DFT results

## pristine NiAl (110) facet, surface Al atom (bonded to 6 Ni and 4 Al, and to Cl of the adsorbate; level with the adsorbate-free surface's top heavy atom) beside reacted SiMeCl3 (split into CH3Cl2Si (on Ni) and Cl (on Al and Ni)), adsorbed at an areal density of 1.08/nm²
r2SCAN on r2SCAN+rVV10 geometries results
remark: other products may be lower
Bader charge of Al (ground state): 1.78 e
Bader charge of Al (with the core hole, counting its charge): 0.32 e

## bare α-Al2O3(0001), surface Al atom (bonded to 5 O; 1.5 Å below the adsorbate-free surface's top heavy atom) beside reacted SiI4 (split into I3Si (on Al and O) and I (on Al)), coverage 0.73 per nm²
r2SCAN on r2SCAN+rVV10 geometries results
remark: other products may be lower
Bader charge of Al (ground state): 2.49 e
Bader charge of Al (with the core hole, counting its charge): 2.93 e